First-principles data

Compound, Space group, Case, Functional, Remark, Result
TaW3, Immm, "(010) surface, 4.5 Å film", GGA-PBEsol, -, γ_surf 3.33 J/m²
monoclinic As4PdPt (001), P21/c, 9.0 Å thick, PET-OMAD-S (machine-learned potential), -, γ_surf 0.97 J/m²
monoclinic Cu2LiSSe3Ta, Cm, -, GGA-PBEsol, -, incompressibility 23 GPa
tetragonal Pd3RuSc4 (110), P4/mmm, 6.8 Å thick, HSE, -, WF 3.85 eV
hexagonal GaIrV (10-10), P-62m, 6.2 Å thick, r²SCAN, -, net magnetization 0.59 μB per atom
Mg5VO6, C2/m, "(010) surface, 4.5 Å film", LDA+U+SOC, doubtful, WF 3.13 eV
CaNi2O5, Pmmn, "(100) surface, 8.9 Å film", HSE, -, EA 3.72 eV
orthorhombic AgSSe2Ta, Cmc21, -, PET-OMAD-S (machine-learned potential), -, enthalpy of formation -0.60 eV/atom
rhombohedral GaMg2O6Pt, R3, "neutral point defect V_O (site 2 of 2), 40-atom supercell", r2SCAN+D3(BJ), -, DOS within ~0.4 eV of E_F 0.368 states/eV per atom
orthorhombic AuNi2Zn, Pmmn, -, r²SCAN, -, DOS within ~0.2 eV of E_F 0.831 states/eV per atom
orthorhombic AlAs3In2, Cmc21, -, GGA-PBEsol, -, atomic volume 26.2 Å^3/atom
orthorhombic Au3Y4Zn, Pmm2, "neutral point defect V_Au (site 2 of 3), 32-atom supercell", r²SCAN, -, DOS within ~0.4 eV of E_F 0.782 states/eV per atom
tetragonal O4SnV, I41md, -, GGA-PBEsol, without LO-TO splitting, maximum zone-center phonon frequency (no LO-TO splitting) 739 cm-1
monoclinic SSb2Te2, Pm, "nanosheet, 2-layer slab", HSE06+D3, doubtful, ionisation energy 5.47 eV
monoclinic CrRu2 (100), C2/m, 9.3 Å thick, HSEsol, doubtful: it includes the strain energy of another functional's geometry, γ_surf 3.22 J/m²
W3RhB3, Cmcm, "neutral B interstitial, 42-atom cell, from the pure elements", PET-OMat-S (machine-learned potential), -, defect formation enthalpy ΔH_f 3.10 eV
Ti2RhN, R-3m, "(11-20) surface, 7.3 Å film", HSE, doubtful: it includes the strain energy of another functional's geometry, γ_surf 2.34 J/m²
hexagonal Ga5Sr, P6/mmm, -, r²SCAN, -, atomic volume 20.9 Å^3/atom
Sr2IrO3, Immm, -, r²SCAN, -, DOS within ~0.2 eV of E_F 0.255 states/eV per atom
orthorhombic Mo2TaW5, Pbam, "neutral point defect V_W (site 3 of 3), 32-atom cell, chemical potentials of the pure elements", r2SCAN+SOC, doubtful: it includes the strain energy of another functional's geometry, defect formation enthalpy ΔH_f 3.87 eV
rhombohedral ordered In0.2Ga0.8P (11-20), R3m, 7.8 Å thick, r²SCAN, doubtful: it includes the strain energy of another functional's geometry, γ_surf 0.81 J/m²
Ru3Rh2CoAl6, Immm, "(001) surface, 12.5 Å film", HSE03, -, calculated band gap 0.00 eV
HfTiAuN, Cmcm, "(001) surface, 6.4 Å film", GGA-PBEsol, -, DOS within ~0.2 eV of E_F 0.624 states/eV per atom
tetragonal Ag4CuZn5 (110), P4/mmm, 4.2 Å thick, GGA-PBEsol, -, γ_surf 1.10 J/m²